Ga1 In3 Se2 Te2 (P3m1) by rSCAN (remark: doubtful: the gap is so narrow that the bands may be crossed or inverted) => calculated band gap 0.13 eV
Li2GeTeO6 (R3), -0.5% biaxial strain in the (11-20) plane by DFT (PBE) (remark: doubtful) => hole mass (harmonic mean over directions) 2.086 m_e
cubic PbVO3 (Pm-3m), under 12 GPa pressure by r2SCAN meta-GGA => calculated band gap 0.00 eV
CaRu2P2 (I4/mmm) by PET-OMat-S (machine-learned potential) => formation energy -0.91 eV/atom
B1 Co1 Fe2 O5 (P-1) by r2SCAN meta-GGA => largest spin moment on one atom 4.000 μB
Cs1 Cu1 O2 (Cmcm), (001)-plane biaxial strain: +1.5%, cell clamped out of plane by DFT (PBEsol) (remark: doubtful) => hole mass (harmonic mean over directions) 2.262 m_e
Mo5 W1 (C2/m), +1% (100) biaxial strain by WC => density of states within about 0.2 eV of the Fermi level 0.591 states/eV per atom
Ge1 Hf1 Si1 Ti1 (Pmm2), under 6 GPa pressure by DFT (PBE) => volume 16.1 Å³/atom
Al1 As1 In1 P1 (Pmm2), +2.4% (001) biaxial strain by PET-MAD-S 1.6+D3(BJ) (machine-learned potential) => volume 24.4 Å³/atom
Co1 Ge1 Ni1 Si1 (Pmn2_1) by SevenNet-0 (machine-learned potential) => formation energy -0.42 eV/atom
Co1 Mn1 Ni3 Pd3 (P-4m2), -1% (001) biaxial strain by DFT (PBE) => volume 13.0 Å³/atom
Al1 As1 Ga1 N1 (R3m), at the lattice parameters of GaAlNSb by rev-vdW-DF2 (remark: doubtful) => mean Fermi velocity 7.954 10⁵ m/s